GGA-PBE run on M'-yttrium tantalate [P2/c, #13], (010) surface plane, film 16.3 angstroms in thickness finished: ionization energy = 7.40 eV
PBE+D3 run on SnSiO4 [Cmmm, #65], (010) surface plane, film 6.4 angstroms in thickness finished: ionization energy = 7.54 eV
GGA-PBEsol run on AlIn2NSb2 [P3m1, #156], (11-20) surface plane, film 4.1 angstroms in thickness finished: ionization energy = 5.19 eV
r²SCAN run on indium gallium sulfide InGaS3 [R3c, #161], (11-20) surface plane, film 6.4 angstroms in thickness finished: ionization energy = 6.50 eV
GGA-PBE run on tin germanide SnGe [R-3m, #166], (0001) surface plane, 7.1 Å thick hydrogen-passivated film finished: ionization energy = 4.51 eV
GGA-PBEsol run on In2NP [P3m1, #156], (11-20) surface plane, film 7.6 angstroms in thickness finished: ionization energy = 5.26 eV
LDA run on In4TeSe2S [Pm, #6], sheet, number of layers: 2 (remark: doubtful) finished: ionization energy = 5.87 eV
HSEsol run on BiSbSe2Te [C2/m], sheet, 2 layers finished: ionization energy = 5.66 eV